Computed values

Crystal  Symmetry  System  Functional  Remark  Result
vacant O site with H and F introduced, near the interface of amorphous HfO2 on amorphous InGa3Zn2O8  -  depth in a-HfO2 = 0.2 Å, relative to interface 1  HSE06 hybrid DFT  one site in one model; includes a wider rearrangement of the stack; a lower structure may be missing; not checked against measurements  defect passivation energy versus isolated H2 and F2 molecules, negative if exothermic, EF at mid-gap of amorphous InGa3Zn2O8 -4.23 eV; passivation reaction energy (negative if exothermic) from HF (Fermi level at mid-gap of amorphous InGa3Zn2O8) -1.32 eV
gas-phase reaction WCl4 + H2 → WHCl3 + HCl  -  -  ωB97M(2)//PBE0-D3(BJ)  not checked against measurements; oxidative addition wasn't searched  enthalpy of activation at 298 K (one step, relative to separated reactants) 120.4 kJ/mol
bare, unpassivated NiSi(010) (space group No. 62, Pnma setting, b shortest)  -  N atom (bonded to H and 2 C, and to Si of the surface) of intact adsorbed HNEt2, coverage 0.89 × 10¹⁴ cm⁻²  PBEsol ΔSCF on r²SCAN+rVV10 geometries  its lab check passed, but had no case like this; the thin slab distorts; the surface is metastable, as it has a lower form  N 1s binding energy (referenced to the Fermi level, calibrated to one measured line) 400.72 eV
ZrCo2Si2  I4/mmm  -  r²SCAN + spin-orbit coupling  not checked against measurements  product of bulk resistivity and electron mean free path for current along a, with constant mean free path 16.9 ×10⁻¹⁶ Ω m²; product of bulk resistivity and electron mean free path for current along c, with constant mean free path 8.73 ×10⁻¹⁶ Ω m²; direction-averaged ρ₀λ product (constant mean free path approximation) 12.9 ×10⁻¹⁶ Ω m²